Calculated properties

1. clean 2×1 surface of pseudomorphic Si0.75Ge0.25(001) with the Si in-plane lattice parameter (in-plane strain −1.0%), reaction GeH4(g) → GeH3* + H* (dissociative adsorption; GeH3 goes to the Ge atom and H to the Si atom) at the two atoms of one dimer (bare Si and bare Ge), 2.36 nm² surface cell: r²SCAN+rVV10 (remark: this method missed its lab check on barriers; one random arrangement of the alloy; other bonds change too; the product isn't quite the equation's) reverse reaction barrier 2.07 eV
2. MoO2Cl2 + SiH3N(CH3)2 → MoO2(N(CH3)2)Cl + SiH3Cl metathesis in the gas phase: ωB97X-D3(BJ) Δ‡S at 298 K and 1 bar (singlet PES, referenced to separated reactants) -199.5 J/(mol K), ZPE correction to the singlet barrier height measured from the isolated reactants 6.8 kJ/mol
3. gas-phase reaction [BaF2]2 → 2 BaF2: r²SCAN-D4//PBE0-D3(BJ) (remark: not checked against measurements) Δ_dissH(298 K) 226.1 kJ/mol
4. second intermediate in the aqueous cleavage of the Si-O bond of Si(NHSiH3)2(OH)-OSiH3 (a cluster model of silicon oxynitride) by acid hydrolysis with H3O⁺, 3 further explicit waters, etchant at 1 mol/L, associative path; at this point: adduct: ωB97M-V/SMD//B3LYP-D4 Si(central)–O(leaving) Wiberg index 0.67, IAO-derived charge of the silicon center 1.83 e, intrinsic atomic orbital (IAO) charge of the departing oxygen -1.02 e
5. R3m phase of InGaZnO4 with calcium impurities occupying 6.25% of the zinc lattice sites (7.7×10²⁰ per cm³), crystalline, Ga and Zn in distinct layers, ordered neutral dopants, lattice constants fixed at pristine r2SCAN values, SOC neglected: TASK on r²SCAN geometries (remark: not checked against measurements) VBM energy of the doped crystal relative to the pristine VBM, after alignment at the host cores -0.039 eV, spectral weight retained by the valence band edge 93 %, Ca share of the VB edge 0.3 %, ΔE_CBM (doped minus undoped, host cores aligned) 0.045 eV, spectral weight retained by the conduction band edge 98 %, CBM weight on Ca 0.1 %
6. Ag2BiO3 (Pnna), r2SCAN structure, axes a < b < c: DFT-PBEsol (remark: its Fermi surface is small, so slight doping could change this greatly) resistivity–mean free path product for transport along a, constant-λ approximation 273 ×10⁻¹⁶ Ω m², ρ₀λ product along b (constant mean free path approximation) 84.8 ×10⁻¹⁶ Ω m², (ρ₀λ)_c, constant mean free path 304 ×10⁻¹⁶ Ω m², ρλ (constant λ, from direction-averaged σ) 160 ×10⁻¹⁶ Ω m²
7. MgNiGe (Pnma): DFT-HSE06 (remark: not checked against measurements) areal ballistic conductance for transport normal to the (111) plane 0.576 ×10¹⁵ S/m², mean ballistic G/A, averaged over all planes 0.527 ×10¹⁵ S/m²
8. the gas-phase dissociation HfOI → HfI + O: r²SCAN-D4//ωB97X-D3(BJ) (remark: not checked against measurements) energy required to break the bond at T = 0 K 8.02 eV
9. zinc oxide, Ge(Zn), q = +2, defect density 1×10²⁰ cm⁻³, without phonon-carrier scattering, orientational average: HSE06 (partly with r²SCAN force constants) + T-matrix and Boltzmann transport (remark: the same calculation in r2SCAN missed its lab check on dopants that give free carriers) lattice thermal conductivity κ_L at room temperature in the mass-only approximation for defect scattering 53.9 W/m-K
10. a-SiO2 with a surface OH coverage of 4.1 per nm², reaction O-[C3H9Si]* + Ru(EtCp)2 → O-Ru(EtCp)* + [C3H9Si]EtCp (Ru(EtCp)2 = bis(ethylcyclopentadienyl)ruthenium) at a full inhibitor layer of (diethylamino)trimethylsilane (bound by SiMe3(NEt2) + H* → SiC3H9* + C4H11N; 2.8 per nm²), less one molecule per cell,, 1.45 nm² supercell: rev-vdW-DF2//r²SCAN+rVV10 (remark: not checked against measurements; a higher saddle may lie on the way; from a constrained structure, not a true saddle; one patch of a glass that a learned potential made; the slab has a lower form) apparent activation energy relative to the separated reactants 3.20 eV, activation energy from the adsorbed state 3.95 eV
11. interstitial H in amorphous Ga-Zn oxide (Ga:Zn = 1:2), 156-atom sample no. 2, Fermi level at the conduction band minimum, against ½H2: DD-PBE0 (remark: a learned potential made the glass; not checked against measurements; includes a lasting rearrangement of the glass) minimum E_form over sites (q = -1, hydroxyl next to 2 trapped electrons) -0.18 eV
12. single Ga impurity in carbon-doped silicon oxide (SiCOH) with 25% CH2 bridging, q = +3, average of the lowest-energy sites of the cells: DFT-r2SCAN (remark: the glass is a bond-switching model) Ga Bader charge 1.40 e, total magnetic moment 0 μB
13. V_O near the a-Al2O3/a-In3GaZn2O8 interface, 6.7 Å into the amorphous In3GaZn2O8 from interface 2, total charge 0, reaction: the O vacancy + H2 → 2 H on its cations: r²SCAN + harmonic transition-state theory (remark: one path at one site in one model; an end point may not be fully relaxed; more than one step, with one saddle converged; only H's modes are counted; no tunnelling; not checked against measurements) hydrogen-to-deuterium isotope effect on the backward reaction rate at 125 °C 1.9, hydrogen-to-deuterium isotope effect on the backward reaction rate at 400 °C 1.6
14. Co-doped monoclinic Hf0.5Zr0.5O2 (P21/c) with Co on 9.38% of cation sites and charge-compensating vacancies on 4.69% of O sites, 0 GPa, Zr15Hf14Co3O61 quasirandom supercell, single configuration: DFT (LDA) (remark: not checked against measurements; the gap is narrow, which makes responses unsure) orientationally averaged ε_∞ 5.34
15. single Ru adatom at an A-type step on Ru(0001): RPBE energy at the lower step edge relative to the terrace -0.955 eV
16. short-circuited TaC(111)/Pca2_1-HfO2(001)/TaC(111) heterostructure with each electrode terminated by its C plane, 8 cation planes thick, rock-salt TaC strained to fit the film, single domain, polarization counted from cubic fluorite: TASK on r²SCAN+rVV10 geometries (remark: not checked against measurements; an electrode reconstructed; an interface reacted) electric field across the film thickness (negative when opposing the polarisation) 3.0 MV/cm
17. outward diffusion of H at the Ni/Si-terminated NiSi(111) surface, axes b < a < c, the most weakly bound atom of an adsorbed layer of 10.4 H atoms/nm² (8 per cell), with the others left on the surface, from its most stable site up to 2.15 Å deep to that on the surface, no tunneling: RPBE + harmonic transition-state theory on rescaled rev-vdW-DF2 geometries and vibrations (remark: not checked against measurements) decadic logarithm of the 200 °C rate coefficient in s⁻¹ 12.3, decadic logarithm of the 300 °C rate coefficient in s⁻¹ 12.4, decadic logarithm of the 400 °C rate coefficient in s⁻¹ 12.6
18. a-In–Ga–Zn–O with cation ratio In:Ga:Zn = 3:2:1, O atom (neighbours Ga at 1.85 Å (which has 3 O), Zn at 1.92 Å (4 O), In at 2.13 Å (5 O); 3.26 Å from the defect) at an O vacancy holding two H (charge +1; as H2; the missing O was bonded to 2 In, 1 Ga and 1 Zn; nearest metals Ga at 2.0 Å, Zn at 2.6 Å, In at 2.8 Å, In at 3.1 Å and In at 3.6 Å): DFT-r2SCAN (remark: not checked against measurements; a learned potential made the glass; it may ionize in a larger cell; this form is never the stable one in HSE06) ¹⁷O Fermi contact term -97.0 MHz, smallest-magnitude principal value of the ¹⁷O hyperfine tensor -87.0 MHz, intermediate-magnitude ¹⁷O A-tensor principal component -87.0 MHz, principal ¹⁷O hyperfine coupling constant of largest magnitude -118 MHz
19. amorphous indium zinc oxide (In:Zn = 1:3 in atomic ratio) with interstitial oxygen, at a site where it rests at charge 0 as a peroxide ion, with O bonded to Zn at 2.00 Å, Zn at 2.08 Å, Zn at 2.22 Å, and O bonded to Zn at 2.04 Å, In at 2.13 Å, Zn at 2.13 Å: DFT-r2SCAN (remark: a learned potential made the glass; not checked against measurements, and a related check on crystals missed; a single hole may be bound too weakly; one site in one model; a lower form of another sort isn't counted) (1−/0) level's depth below the conduction band minimum 0.38 eV, (2−/1−) level's depth below the conduction band minimum 0.55 eV, acceptor ionization energy (1−/0) 0.46 eV, (2−/1−) level relative to the valence band maximum 0.29 eV
20. bare Pt(111) versus amorphous SiO2 with 4.1 OH per nm², initial uptake of MoCl5 after the inhibitor (dimethylamino)trimethylsilane (100 Pa; a layer with a one-molecule gap in each cell wherever it stays), precursor at 10 Pa: transition-state theory on rev-vdW-DF2//r²SCAN+rVV10 (no better than guessing on published processes) (remark: this method missed its lab check on sticking probabilities; first steps on ideal surfaces, not a film's selectivity; one patch of a glass that a learned potential made; the slab has a lower form; this approach missed its lab check on selectivity; uptake on Pt(111) may be too high) orders of magnitude by which uptake on Pt(111) is faster than on SiO2 at 250 °C 8.4
21. a-TiO2 with a surface OH coverage of 4.1 per nm², reaction [C5H7O2]* + MoO2Cl2 → Cl* + [C5H7O2]MoO2Cl* at a full inhibitor layer of acetylacetone (enol) (bound by Hacac + OH* → C5H7O2* + H2O; 2.0 per nm²), supercell area 1.46 nm², p_gas = 10 Pa: transition-state theory on rev-vdW-DF2//r²SCAN+rVV10 (remark: not checked against measurements; from a constrained structure, not a true saddle; in the adsorbed product the ligand only bridges to the surface; one patch of a glass that a learned potential made; the constraint may raise the top; the product can fall back, so it assumes a further step that takes 1 s; the top lies beyond the product, and no barrier on the way was located; with estimated vibrations) log₁₀ of the net reaction rate per surface site (s⁻¹) at 250 °C, side reactions ignored -7.3
22. Zn(C2H5)F* → Zn(C2H5)* + F* on Mo(110): r²SCAN+rVV10//rev-vdW-DF2 (remark: the same calculation in rev-vdW-DF2 missed its lab check; no saddle, as the path falls straight to the products; the top lies below the separated reactants or products) ΔE_max of the proposed path vs. adsorbed reactant -0.03 eV, E_max of the proposed path vs. gas-phase reactant -2.23 eV
23. bare Ru(0001) versus methylated amorphous SiO2 (a model of SiOCH), with 2.8 Si-CH3 and 1.4 OH per nm², initial uptake of (2,4-dimethylpentadienyl)(ethylcyclopentadienyl)ruthenium after the inhibitor 3-hexyne (100 Pa; a layer with a one-molecule gap in each cell wherever it stays), precursor at 10 Pa: transition-state theory on optB88-vdW//r²SCAN+rVV10 (no better than guessing on published processes) (remark: r2SCAN+rVV10 missed its lab check on sticking probabilities; first steps on ideal surfaces, not a film's selectivity; one patch of a glass that a learned potential made; the slab may have a lower form; this approach missed its lab check on selectivity; uptake on Ru(0001) is rough; uptake on SiOCH may be too low) orders of magnitude by which uptake on Ru(0001) is faster than on SiOCH at 250 °C -3.8, orders of magnitude by which uptake on Ru(0001) is faster than on SiOCH at 350 °C -3.6
24. magnesium oxide, v(Mg)-v(O) pair, charge -2, atom: Mg with 5 O at 2.13 Å, 2.1 Å from the defect: r²SCAN ΔSCF (remark: such values missed their lab check, which had only other elements; the frozen core may make Mg's shifts 10 to 20% too large) Mg 2p core-level binding energy shift from the defect-free crystal -1.29 eV, initial-state contribution to the Mg 2p core-level shift relative to the perfect crystal -0.84 eV, final-state relaxation contribution to the Mg 2p BE shift from the perfect-lattice value -0.45 eV
25. low-density non-crystalline InGaZnO4 (mass density 4.75 g/cm³), O atom (neighbours Ga at 1.85 Å (which has 4 O), Zn at 1.89 Å (3 O), In at 2.27 Å (4 O); 3.57 Å from the defect) at an O vacancy holding one H (charge 0; as H on metal; the missing O was bonded to 2 In and 1 Ga; nearest metals Ga at 1.7 Å, In at 2.7 Å, Zn at 3.3 Å, Ga at 3.3 Å and In at 3.4 Å): HSE06 on r²SCAN geometries (remark: not checked against measurements; a learned potential made the glass) ¹⁷O Fermi contact term -68.9 MHz, smallest-magnitude principal value of the ¹⁷O hyperfine tensor -57.3 MHz, intermediate-magnitude ¹⁷O A-tensor principal component -57.7 MHz, principal ¹⁷O hyperfine coupling constant of largest magnitude -91.6 MHz
26. gas-phase reaction Ge(dmamp)2 + NH3 → Ge(NH2)(dmamp) + Hdmamp, dmamp: 1-dimethylamino-2-methyl-2-propoxo: transition-state theory on r²SCAN-D4//PBE0-D3(BJ) (remark: not checked against measurements; the barrier from the reactants' complex may be much higher) lg(k′/s⁻¹) at 200 °C and 100 Pa coreactant partial pressure, pseudo-first-order -6.2, lg(k′/s⁻¹) at 300 °C and 100 Pa coreactant partial pressure, pseudo-first-order -4.7, lg(k′/s⁻¹) at 400 °C and 100 Pa coreactant partial pressure, pseudo-first-order -3.7
27. clean Al(111) surface, F atom (in F5W; bonded to W, and to Al of the surface; one of 2 alike) of reacted WF6 (split into F5W (on Al) and F (on Al)), adsorbed at an areal density of 0.91/nm²: RPBE ΔSCF on r²SCAN+rVV10 geometries (remark: not checked against measurements; other products may be lower) F 1s binding energy plus the adsorbate-free surface's work function minus the 1s binding energy of F bonded to W in gaseous WF6 -4.47 eV
28. α-PbO2-type TiO2 with 2 La for Ti and 1 O vacancy in 16 formula units, lowest arrangement found, stress-free, space group P1: r²SCAN+rVV10 (remark: not checked against measurements; the α-PbO2-type cell is partly reconstructed; the α-PbO2-type cell's phonons weren't tested) shortest lattice parameter 4.759 angstrom, intermediate unit-cell dimension 5.069 angstrom, maximum lattice parameter 5.377 angstrom, V per formula unit 32.35 Å³, maximum displacement from an ideal lattice site 1.11 angstrom
29. CH3C(O)NCH* → CH3C(O)NC* + H* on Cu(111): optB88-vdW//rev-vdW-DF2 (remark: the same calculation in rev-vdW-DF2 missed its lab check) E_a from the adsorbed reactant 0.86 eV
30. H-terminated Ge(100)-(2×1) (one H per dimer atom), C atom (in C9H24HfN3; bonded to 3 H and C; one of 3 alike) of the adsorbed product of the step Ge-H* + Hf(NEtMe)4 → Ge-Hf(NEtMe)3* + HNEtMe, adsorbed at an areal density of 0.78/nm²: r²SCAN+rVV10 (remark: the product may have lower forms) bond distance R(C–H) 1.09 angstrom, bond length d(C-C) 1.51 angstrom, height h above the top non-H atom of the adsorbate-free slab 4.8 angstrom
31. HfO2:La (Pca2₁, 6.25% cation-site substitution, 1.56% of O sites vacant for charge balance), (001) film, ε_xx = ε_yy = -1%, single SQS cell (Hf30La2O63): r²SCAN+rVV10 mean Z* of La 4.31 e, mean Z* of Hf 5.18 e, mean Z* of O -2.60 e
32. CH3C(CH)NH2* → CH3C(C)NH2* + H* on Co(0001): rev-vdW-DF2 (remark: this method missed its lab check) E_a from the adsorbed reactant 0.45 eV